First-principles data

Y2FeGe4 in Amm2; DFT (r2SCAN); mean Bader basin volume V_Bader of Y: 15.8 Å3; mean Bader basin volume V_Bader of Fe: 13.8 Å3; mean Bader basin volume V_Bader of Ge: 23.0 Å3
Cs3Y3NpSe8 in R-3m; r2SCAN+rVV10; mean Bader basin volume V_Bader of Cs: 37.8 Å3; mean Bader basin volume V_Bader of Y: 15.3 Å3; mean Bader basin volume V_Bader of Np: 20.3 Å3; mean Bader basin volume V_Bader of Se: 38.5 Å3
LaNiPdSnSb in P4/nmm; DFT (r2SCAN); mean Bader basin volume V_Bader of La: 22.5 Å3; mean Bader basin volume V_Bader of Ni: 16.5 Å3; mean Bader basin volume V_Bader of Pd: 20.1 Å3; mean Bader basin volume V_Bader of Sn: 22.7 Å3; mean Bader basin volume V_Bader of Sb: 24.3 Å3
Ta4GaC2As in P-6m2; DFT (r2SCAN); mean Bader basin volume V_Bader of Ta: 13.1 Å3; mean Bader basin volume V_Bader of Ga: 19.3 Å3; mean Bader basin volume V_Bader of C: 11.5 Å3; mean Bader basin volume V_Bader of As: 19.2 Å3
Pd5Te2 in C2/c; DFT (r2SCAN); mean Bader basin volume V_Bader of Pd: 17.2 Å3; mean Bader basin volume V_Bader of Te: 20.9 Å3
LaRh2GeBi in P4/nmm; DFT (r2SCAN); mean Bader basin volume V_Bader of La: 22.2 Å3; mean Bader basin volume V_Bader of Rh: 20.8 Å3; mean Bader basin volume V_Bader of Ge: 16.7 Å3; mean Bader basin volume V_Bader of Bi: 24.6 Å3
Sr2Rh2As2N in C2/m; DFT (r2SCAN); mean Bader basin volume V_Bader of Sr: 18.4 Å3; mean Bader basin volume V_Bader of Rh: 18.8 Å3; mean Bader basin volume V_Bader of As: 25.6 Å3; mean Bader basin volume V_Bader of N: 13.7 Å3
MgCd2O3 in Cmc2_1; DFT (r2SCAN); mean Bader basin volume V_Bader of Mg: 5.1 Å3; mean Bader basin volume V_Bader of Cd: 17.1 Å3; mean Bader basin volume V_Bader of O: 16.0 Å3
Sc2Au3In in P-3m1; DFT (r2SCAN); mean Bader basin volume V_Bader of Sc: 10.8 Å3; mean Bader basin volume V_Bader of Au: 25.2 Å3; mean Bader basin volume V_Bader of In: 18.8 Å3
Ba8InGe2 in C2/m; DFT (r2SCAN); mean Bader basin volume V_Bader of Ba: 39.0 Å3; mean Bader basin volume V_Bader of In: 68.5 Å3; mean Bader basin volume V_Bader of Ge: 54.0 Å3
RhBi3 in Im-3; r2SCAN+rVV10; mean Bader basin volume V_Bader of Rh: 20.6 Å3; mean Bader basin volume V_Bader of Bi: 30.3 Å3
Ba4ZnTiTa2O12 in P4/mmm; DFT (r2SCAN); mean Bader basin volume V_Bader of Ba: 21.0 Å3; mean Bader basin volume V_Bader of Zn: 8.6 Å3; mean Bader basin volume V_Bader of Ti: 7.1 Å3; mean Bader basin volume V_Bader of Ta: 8.9 Å3; mean Bader basin volume V_Bader of O: 12.6 Å3